Simulation summary

* Al2Cu [Immm, orthorhombic]: DFT (r2SCAN) density 4.57 g/cc, decomposition energy (negative if stable) 151 meV per atom, crystal binding energy relative to isolated atoms 3.75 eV per atom, total density of states (TDOS) at E_F 0.34 per eV per atom [observed: Al2Cu (θ, I4/mcm): density = 4.36 g/cm³]
* BiAl5Ga5Sb7As2 [P1, triclinic]: DFT (r2SCAN) density 5.02 g/cc, decomposition energy (negative if stable) 35 meV per atom, crystal binding energy relative to isolated atoms 3.17 eV per atom
* GaCo2Ge2 [P-3m1, trigonal]: DFT (r2SCAN) lowest principal value of ρ_e-ph at room temperature from r2SCAN with any correction for spin-orbit interaction 10.45 uOhm cm
* V2TaSi6 [C222, orthorhombic]: revTPSS formation energy per atom -0.62 eV per atom
* monoclinic VLaO4, temperature: 600: Boltzmann equation in PET-MAD, on a structure that the potential relaxed and DFT didn't wave-like tunneling fraction of κ_L at 600 K from the Boltzmann transport equation with a machine learning potential 44.14 %, 4ph share of the total scattering rate of heat-carrying phonons at 600 K (phonon BTE with an ML potential) 14.5 %, phonon MFP at 50% of cumulative κ_L at 600 K from the Boltzmann transport equation with an MLIP 2.6 nm, κ_ph(600 K) along a from Boltzmann transport with a machine-learned force field 1.32 W/m-K, MLIP-based phonon thermal conductivity in the b direction at 600 K from Boltzmann transport theory 1.22 W/m-K, MLIP-based BTE lattice thermal conductivity along c at 600 K 1.48 W/m-K
* double perovskite Sr2AlTaO6 [Fm-3m], (311) surface: DFT (r2SCAN) surface energy γ 1.47 J m⁻²
* ScO [Pmmn, orthorhombic]: phonons alone in r2SCAN, at 300 K electron mean free path λ at room temperature (r2SCAN, with any SOC correction) 8.7 nm, r2SCAN electron-phonon resistivity at room temperature, SOC-corrected where applicable 41.00 uOhm cm
* Ag4Pd4Au2Po4Te7 [C2/m]: DFT (r2SCAN) magnetization M 0.00 μB per atom
* ReWTa2 [P4/mmm, tetragonal]: DFT (r2SCAN) formation energy per atom -0.33 eV per atom
* InGa2P3 [I-4m2]: DD-r2SCANH with spin-orbit coupling computed band-gap energy 2.16 eV
* CdO2 [Pnnm, orthorhombic]: DFT (r2SCAN) magnetization M 0.00 μB per atom
* GeTe [R-3m, rhombohedral]: DFT (r2SCAN) density 5.49 g/cc, crystal binding energy relative to isolated atoms 3.14 eV per atom [observed: GeTe (R3m): density = 6.14 g/cm³, cohesive energy = 589 kJ/mol (heats of formation)]
* ScCoSb [F-43m]: G0W0 from r2SCAN excited-electron lifetime at 2 eV from one-shot GW 6.3 fs, inelastic mean free path (IMFP) of 2 eV electrons from G₀W₀ 2.0 nm, inelastic mean free path (IMFP) of 5 eV electrons from G₀W₀ 1.1 nm, hot-hole lifetime at 2 eV (G0W0) 1.4 fs, hole IMFP at 2 eV (G0W0) 0.1 nm
* V5NbO15 [Cm, monoclinic]: DFT (r2SCAN) magnetization M 0.00 μB per atom
* TiFeBiCaO6 [R3, rhombohedral]: r2SCAN+U formation energy per atom -2.47 eV per atom
* La2MgHfO6 [P21/c]: hybrid DFT (HSE06) computed band-gap energy 6.18 eV
* SnSr2 [Pnma, orthorhombic], (001)-oriented surface: r2SCAN+rVV10 surface energy γ 0.67 J m⁻²
* rock-salt MgS [Fm-3m, cubic]: DFT (r2SCAN) electronic contribution to the dielectric constant from r2SCAN 4.90 [observed: electronic permittivity = 5.11 (rock-salt)]
* NbAgO3 [R3c, rhombohedral]: DFT (r2SCAN) density 6.73 g/cc, decomposition energy (negative if stable) 16 meV per atom, crystal binding energy relative to isolated atoms 5.63 eV per atom [observed: NbAgO3 (perovskite type): density = 6.782 g/cm³ (X-ray cell volume)]
* ZnCu2Ni2Sc [Cmmm, orthorhombic]: DFT (PBEsol) computed band-gap energy 0.00 eV
* WB4 [P6_3/mmc, hexagonal], temperature: 600, bands: hse06, doping: 20: Boltzmann transport in two models of scattering (r2SCAN's bands fitted to HSE06's, with spin-orbit coupling) two-signed Seebeck coefficient at 600 K 0.0 μV K⁻¹
* HgP2 [Pna21], temperature: 300: derived from AMSET without the carriers' screening of phonons (r2SCAN's bands fitted to HSE06's, with spin-orbit coupling), and from the phonons' Boltzmann equation (r2SCAN) maximum p-type thermoelectric figure of merit at 600 K (κ_L scaled from 300 K) 0.92
* Os2TaGa [Fm-3m]: DFT (PBEsol) compression modulus 293 GPa
* Sb4Te4SeS [R-3m, rhombohedral]: hybrid DFT (HSE06) computed band-gap energy 0.40 eV